Computed values

With r2SCAN, we obtain for InAu$_{2}$Ni in I4/mmm a D(E) averaged from about 0.2 eV below to about 0.2 eV above E$_{F}$ of 0.464 states/eV per atom and an average Fermi velocity of 8.208 10⁵ m/s. Calculations on the point defect $\mathrm{He_{i}}^{0}$ in RhY$_{2}$Mg in P4/mmm (simulation box of 32 atoms) with r2SCAN+SOC yield a D(E) averaged from about 0.4 eV below to about 0.4 eV above E$_{F}$ of 0.680 states/eV per atom.